With HSE06//r²SCAN+rVV10, we obtain for the removal of one surface atom as GeH(g) on Ge(100)-(2×1) slab, one OH plus one H per dimer, every OH on the same row side (1.28 nm² cell) (remark: not checked against measurements; an upper bound) a ΔE_rem (minimum over sites found, any ligands supplied by the surface) of 5.51 eV.